Computed values

r2SCAN+rVV10 run on KCdSbBr6 (P312, no. 149) finished: n-type DOS effective mass = 1.6 m0, effective density of states at the conduction band edge at room temperature = 5.2e+19 cm⁻³, energy separation between the two lowest conduction bands = 0.31 eV, effective mass (holes) = 4.5 m0, m_h* (DOS) = 8.7 m0, effective DOS N_v (T = 300 K) = 6.5e+20 cm⁻³
r2SCAN+rVV10 run on Cs2Ce2Se5 (Cmce, no. 64) finished: n-type DOS effective mass = 14 m0, effective density of states at the conduction band edge at room temperature = 1.4e+21 cm⁻³, energy separation between the two lowest conduction bands = 0.00 eV, effective mass (holes) = 1.9 m0, m_h* (DOS) = 5.9 m0, effective DOS N_v (T = 300 K) = 3.6e+20 cm⁻³
r²SCAN run on calcium molybdate (CaMoO4) (C2/m, no. 12) finished: n-type DOS effective mass = 2.4 m0, effective density of states at the conduction band edge at room temperature = 9.3e+19 cm⁻³, energy separation between the two lowest conduction bands = 0.12 eV, effective mass (holes) = 22 m0, m_h* (DOS) = 14 m0, effective DOS N_v (T = 300 K) = 1.4e+21 cm⁻³
r²SCAN run on KLi2SnF8 (P-1) finished: n-type DOS effective mass = 5.6 m0, effective density of states at the conduction band edge at room temperature = 3.3e+20 cm⁻³, CB1–CB2 separation within the CBM spin channel = 3.97 eV, energy of the opposite-spin conduction band minimum above the CBM = 3.56 eV, effective mass (holes) = 27 m0, m_h* (DOS) = 13 m0
r2SCAN+rVV10 run on C10H8CaCuO11 (C2/c, no. 15) finished: n-type DOS effective mass = 9.9 m0, effective density of states at the conduction band edge at room temperature = 7.8e+20 cm⁻³, CB1–CB2 separation within the CBM spin channel = 0.00 eV, energy of the opposite-spin conduction band minimum above the CBM = 1.21 eV, effective mass (holes) = 9.6 m0, m_h* (DOS) = 8.1 m0
r2SCAN+rVV10 run on ordered InSe0.5S0.5 (P3m1, no. 156) finished: n-type DOS effective mass = 0.21 m0, effective density of states at the conduction band edge at room temperature = 2.4e+18 cm⁻³, energy separation between the two lowest conduction bands = 2.01 eV, effective mass (holes) = 0.68 m0, m_h* (DOS) = 1.0 m0, effective DOS N_v (T = 300 K) = 2.7e+19 cm⁻³
r2SCAN+rVV10 run on Tl3UNp2S6 (C2/m, no. 12) finished: n-type DOS effective mass = 3.3 m0, effective density of states at the conduction band edge at room temperature = 1.5e+20 cm⁻³, CB1–CB2 separation within the CBM spin channel = 0.00 eV, energy of the opposite-spin conduction band minimum above the CBM = 0.26 eV, effective mass (holes) = 1.9 m0, m_h* (DOS) = 3.7 m0
r²SCAN run on beta-bismuth tetratitanate finished: n-type DOS effective mass = 2.1 m0, effective density of states at the conduction band edge at room temperature = 7.9e+19 cm⁻³, energy separation between the two lowest conduction bands = 0.33 eV, effective mass (holes) = 1.9 m0, m_h* (DOS) = 4.6 m0, effective DOS N_v (T = 300 K) = 2.5e+20 cm⁻³
r²SCAN run on K2UAs2O9 (Pmmn, no. 59) finished: n-type DOS effective mass = 36 m0, effective density of states at the conduction band edge at room temperature = 5.5e+21 cm⁻³, energy separation between the two lowest conduction bands = 0.00 eV, effective mass (holes) = 11 m0, m_h* (DOS) = 6.3 m0, effective DOS N_v (T = 300 K) = 4e+20 cm⁻³
r2SCAN+U run on Na3Cd2UO6 (C2/m, no. 12) finished: n-type DOS effective mass = 0.50 m0, effective density of states at the conduction band edge at room temperature = 8.8e+18 cm⁻³, CB1–CB2 separation within the CBM spin channel = 0.92 eV, energy of the opposite-spin conduction band minimum above the CBM = 0.02 eV, m_h* (DOS) = 31 m0, effective DOS N_v (T = 300 K) = 4.3e+21 cm⁻³
r2SCAN+U run on Li2FeCr(PO4)2 (P21/m, no. 11) finished: n-type DOS effective mass = 13 m0, effective density of states at the conduction band edge at room temperature = 1.2e+21 cm⁻³, CB1–CB2 separation within the CBM spin channel = 0.48 eV, effective mass (holes) = 20 m0, m_h* (DOS) = 13 m0, effective DOS N_v (T = 300 K) = 1.2e+21 cm⁻³
r²SCAN run on AgCuAl2S4 (I-42m, no. 121) finished: n-type DOS effective mass = 0.26 m0, effective density of states at the conduction band edge at room temperature = 3.3e+18 cm⁻³, energy separation between the two lowest conduction bands = 0.84 eV, effective mass (holes) = 1.4 m0, m_h* (DOS) = 2.5 m0, effective DOS N_v (T = 300 K) = 9.6e+19 cm⁻³